Simulation summary

Within r²SCAN, Co2Cu5Al (R-3m) (+1.5% uniaxial strain along [0001]) is found to have a calculated band gap E_g of 0.00 eV.

Within TPSS, Pd3Pt3Y2 (Pmmm) (+3% biaxial (001) strain at constant perpendicular cell length) is found to have a calculated band gap E_g of 0.00 eV.

CuAg3Si2Se6 (P1) (at 2 GPa) was studied in HSE06, where its calculated band gap E_g equals 1.03 eV.

ZnBH5 (C2/c) was studied in B3PW91, where its calculated band gap E_g equals 4.10 eV.